Simulation summary

SnZrHf2O8 (Pmmm), neutral O vacancy defect (v_O) (next to 2 Hf and 1 Zr), 24-atom cell, chemical potentials of the pure elements
functional: vdW-DF
remark: doubtful: it includes the strain energy of another functional's geometry
energy of formation: 7.0 eV

aluminum trichloride (R-3c), neutral native Al interstitial (Al_i), Cl-rich case, periodic cell with 32 atoms
functional: PBE
energy of formation: 8.7 eV

InGaSeTe, neutral Se-on-Te antisite in a sheet, 36-atom cell, from the pure elements
functional: PBEsol
energy of formation: -0.7 eV

Si3GeSn2 (Imm2), neutral Sn vacancy (next to 2 Si and 2 Sn), 30-atom cell, from the pure elements
functional: SevenNet-0 (machine-learned potential)
remark: doubtful: it relaxed to a cell whose proportions differ from the given one's by over 8%
energy of formation: 1.0 eV

AlGa2P2As (P3m1), neutral native Ga interstitial (Ga_i), 24-atom cell, chemical potentials of the pure elements
functional: PBE
remark: doubtful: it includes the strain energy of another functional's geometry
energy of formation: 3.5 eV

Mo3TiS4Se4 (Pmm2), neutral Mo vacancy defect (v_Mo) (site 1 of 3), 24-atom cell, chemical potentials of the pure elements
functional: SevenNet-l3i5 (machine-learned potential)
remark: doubtful: it includes the strain energy of another functional's geometry
energy of formation: 3.2 eV

MoVS4 (P-6m2), neutral S vacancy (next to 3 Mo), 24-atom cell, from the pure elements
functional: LDA
remark: doubtful: it includes the strain energy of another functional's geometry
energy of formation: 3.6 eV

Cu2InGaO4 (Pmma), neutral O vacancy (next to 1 Cu, 2 Ga and 1 In), 32-atom cell, from the pure elements
functional: r2SCAN+rVV10
energy of formation: 4.1 eV

rhenium (P6_3/mmc), neutral single vacancy (v_Re) (site 2 of 2), 36-atom cell, chemical potentials of the pure elements
functional: LDA
remark: doubtful: it includes the strain energy of another functional's geometry
energy of formation: 4.5 eV

CdZnSSe (R3m), neutral S vacancy, 28-atom cell, from the pure elements
functional: revPBE
remark: doubtful: it includes the strain energy of another functional's geometry
energy of formation: 2.1 eV

SnFe3 (Fm-3m), neutral Fe vacancy defect (v_Fe) (next to 4 Fe and 4 Sn), Sn-rich case, periodic cell with 32 atoms
functional: r2SCAN
remark: doubtful: it includes the strain energy of another functional's geometry
energy of formation: -0.3 eV

Si6CGe5 (P3m1), neutral Si vacancy (site 3 of 6), 36-atom cell, from the pure elements
functional: PBE
energy of formation: 2.1 eV

SnMgO2 (Pm), neutral Mg vacancy defect (v_Mg) (site 1 of 3), 24-atom cell, chemical potentials of the pure elements
functional: vdW-DF
remark: doubtful: it includes the strain energy of another functional's geometry
energy of formation: 4.0 eV

niobium(IV) oxide (I4_1/a), neutral O vacancy defect (v_O) (site 1 of 2), O-rich case, periodic cell with 24 atoms
functional: PBE
energy of formation: 5.7 eV

Sr2TiNbO6 (P4/mmm), neutral O vacancy (next to 2 Ti), 30-atom cell, from the pure elements
functional: PBEsol
energy of formation: 6.1 eV

Ti3Sb (Pm-3n), neutral Sb vacancy, 32-atom cell, Ti-rich
functional: PET-OMat-S (machine-learned potential)
energy of formation: 2.6 eV